DFT results

spin-polarised G0W0@HSE06 run on monoclinic molybdenum ferrite (Fe2MoO4) in C2/m, No. 12, start: HSE06 finished: HSE06+G0W0 offset of the lowest empty d level above the conduction band minimum = 0.00 eV
r²SCAN+U run on monoclinic FeVO2(OH)2 in Pm, No. 6 finished: calculated band gap = 0.79 eV
r2SCAN meta-GGA run on orthorhombic Rb3AsTeSeS2 in Pnma, No. 62, (011) face finished: ionisation energy = 4.97 eV
r2SCAN meta-GGA run on La3NiInS7 in P63 finished: B_0 = 49 GPa
r2SCAN meta-GGA run on ThCuAsSe in P3m1 finished: cell volume per atom = 24.4 Å³/atom
r2SCAN meta-GGA run on monoclinic Na2Fe3Si3 in P21/m, No. 11 finished: maximum local magnetic moment = 2.30 μ_B, saturation magnetisation μ_0M_s = 0.00 T, spin polarization ratio at the Fermi energy (absolute value) = 0.00 %, FM stabilisation energy against the most favourable competing order = -10.1 meV per magnetic atom
r²SCAN+U run on rhombohedral Sr4NiO5 in R-3m, No. 166 (remark: the magnetic order is undecided) finished: magnetic moment = 0.20 Bohr magnetons per atom
r²SCAN+rVV10 run on trigonal ZnInTe in P-3m1, No. 164 finished: ρ_calc = 5.49 g cm⁻³, decomposition energy ΔE_d (compound minus competing phases) = 324 meV atom⁻¹, crystal binding energy relative to isolated atoms = 2.31 eV/atom, electronic density of states at the Fermi level N(E_F) = 0.56 per eV per atom
r2SCAN meta-GGA run on FePd7 in I4/mmm finished: magnetic moment = 0.72 Bohr magnetons per atom
r2SCAN meta-GGA run on orthorhombic TiNbNi2 in Pmmn, No. 59 finished: cell volume per atom = 13.9 Å³/atom
r2SCAN meta-GGA run on orthorhombic LaMn2B6 in Immm, No. 71 finished: ρ_calc = 5.98 g cm⁻³, decomposition energy ΔE_d (compound minus competing phases) = 29 meV atom⁻¹, crystal binding energy relative to isolated atoms = 5.79 eV/atom, electronic density of states at the Fermi level N(E_F) = 0.24 per eV per atom
HSE06 hybrid DFT run on rutile-type ZrO2 in P42/mnm finished: calculated band gap = 5.23 eV [observed: ZrO2 (phase not stated): band gap 5.8 eV (indirect)]
DFT (PBEsol) run on SmMoRuSi2 in I-4m2 (remark: 4f moments left out) finished: maximum local magnetic moment = 0.42 μ_B, saturation magnetisation μ_0M_s = 0.11 T, spin polarization ratio at the Fermi energy (absolute value) = 11 %, FM stabilisation energy against the most favourable competing order = 8 meV per magnetic atom
HSE06 hybrid DFT run on Zr2SnSe5 in Cm finished: calculated band gap = 1.15 eV
r²SCAN+rVV10 run on CuGa2RhS5 in Cm finished: cell volume per atom = 19.0 Å³/atom
r2SCAN meta-GGA run on trigonal ZnHfRuO6 in P-31c, No. 163 finished: maximum local magnetic moment = 1.13 μ_B, saturation magnetisation μ_0M_s = 0.23 T, spin polarization ratio at the Fermi energy (absolute value) = 100 %, FM stabilisation energy against the most favourable competing order = 11 meV per magnetic atom
r2SCAN meta-GGA run on monoclinic Zn3AlCrN4 in P21/c, No. 14 finished: maximum local magnetic moment = 2.54 μ_B, saturation magnetisation μ_0M_s = 0.00 T, FM stabilisation energy against the most favourable competing order = -4 meV per magnetic atom
a learned potential, on a structure that the potential relaxed and DFT didn't run on Sc3Ge in R-3c finished: V_MLIP (MLIP-relaxed geometry, not DFT-relaxed) = 24.95 Å³/atom, formation energy from a machine-learning potential on its own relaxed structure without DFT relaxation = -0.158 eV/atom, MLP-predicted formation energy with respect to competing phases for a structure relaxed by the MLP only, without DFT = 434 meV atom⁻¹
r²SCAN+rVV10 run on CoInIrS4 in P4122 finished: ρ_calc = 6.17 g cm⁻³, decomposition energy ΔE_d (compound minus competing phases) = 54 meV atom⁻¹, crystal binding energy relative to isolated atoms = 4.49 eV/atom
r2SCAN meta-GGA run on rhombohedral Ba3Sr4Gd3Y3PtTe12 in R3, No. 146 finished: E_f = -1.78 eV/atom
r2SCAN meta-GGA run on monoclinic potassium dithioferrate (KFeS2) in C2/c, No. 15, (130) face finished: surface energy per unit area = 0.22 J/m^2
r²SCAN+rVV10 run on monoclinic Mn2GeTaSe6 in Pm, No. 6 finished: ρ_calc = 6.10 g cm⁻³, decomposition energy ΔE_d (compound minus competing phases) = 37 meV atom⁻¹, crystal binding energy relative to isolated atoms = 4.26 eV/atom, electronic density of states at the Fermi level N(E_F) = 0.07 per eV per atom
r2SCAN meta-GGA run on monoclinic Li4Be3O5 in C2, No. 5 finished: calculated smallest direct gap = 6.69 eV
r²SCAN+D4 run on ScOBr in R-3m finished: ρ_calc = 4.37 g cm⁻³, decomposition energy ΔE_d (compound minus competing phases) = 12 meV atom⁻¹